formula  symmetry  system  theory  remark  result
Sr2MgBi2  Cmc21  (110) surface, 14.1 Å film  DFT (r2SCAN)  -  surface formation energy 0.8 J/m²
Al₇P₂As₃Sb₂  R3m  neutral Al monovacancy (site 4 of 7), relative to the pure elements, supercell of 56 atoms  r²SCAN+D3(BJ)  doubtful: it includes the strain energy of another functional's geometry  formation energy 4.2 eV
Cs2HgF4  I4/mmm  (001) surface, 7.1 Å film  r²SCAN-L  -  theoretical Eg (direct) 3.747 eV
RuCu4Al10  I4/mmm  Cd substituting for Al (site 1 of 3), 1 in 20  DFT (r2SCAN)  -  ΔE_sub 0.8 eV
ZrRuCo₄  F4̄3m  -  DFT-PBEsol  -  density of states N(E) averaged over approximately EF ± 0.4 eV 1.299 states/eV per atom; spin polarization near EF -46.08 %; maximum atom-resolved spin moment 1.440 Bohr magnetons
Ni₃GeS₄  I4̄2m  -  PBEsol+DMFT  -  largest local d moment surviving at long times in the paramagnet 0.246 Bohr magnetons; max. instantaneous d moment 1.066 Bohr magnetons
Ra₂CuPoO₆  Fm3̄m  Sb atom occupying a Po lattice site, 1 out of 4  r²SCAN+SOC  doubtful: it includes the strain energy of another functional's geometry  ΔE_sub -2.4 eV
BaAgBiSe₃  P2₁/m  Sn atom occupying a Bi lattice site, 1 out of 4  DFT-PBEsol  doubtful: the moment doesn't fit the electron count, so bands are partly filled on this k-mesh  total spin moment per cell 0.627 Bohr magnetons; maximum atom-resolved spin moment 0.113 Bohr magnetons
MgCd₂ZnO₄  C2/m  -  MACE-MPA-0 (machine-learned potential)  -  heat of formation -1.6 eV per atom
Ca5Ag  C2/m  (010) surface, 7.7 Å film  hybrid DFT (HSE06)  -  theoretical VBM–CBM gap 0.0 eV
Y₂TiPd₉  P4/mmm  -  DFT (LDA)  -  density of states N(E) averaged over approximately EF ± 0.4 eV 0.534 states/eV per atom
TiPt4Ni3Si8  Pm  Ru substituting for Pt (site 2 of 4), 1 in 8  optPBE-vdW  doubtful: it includes the strain energy of another functional's geometry  ΔE_sub 0.3 eV